[scalar-relativistic Hartree-Fock] pair of neutral C and W atoms in vacuum, spin treatment: unrestricted, state: lowest found (remark: unlike r2SCAN's): number of unpaired electrons (nα − nβ) at r = 0.5 Å = 2, number of unpaired electrons (nα − nβ) at r = 0.8 Å = 4, number of unpaired electrons (nα − nβ) at r = 1 Å = 4